Simulation summary

* alpha-aluminum oxide (space group R-3c), Na on the Al site (Na_Al), charge +1, spin 3/2, about C3 symmetry, nucleus: Al with 6 O at 1.81 to 2.03 Å, 1.88 Å from the atom with the most spin, mean of 3 alike: r2SCAN on HSE06 geometries (remark: the ground state is unsure) e²qQ/h of ²⁷Al -5.21 MHz, net spin within the atom's Voronoi cell -0.006 electrons